Simulation summary

| Crystal | Case | Method | Remark | Shortest sulfur-silicon distance [Å] | Mean Voronoi volume V<sub>Vor</sub> per S impurity atom [Å3] |
|---|---|---|---|---|---|
| S at the asymmetric 60° grain boundary (-9 3 4)/(-5 -1 20) in C11b MoSi2 | lowest arrangement found, 3.32 solute atoms per nm² | DFT-r2SCAN | the solute changed the boundary's structure; a lower structure may exist | 2.27 | 17.9 |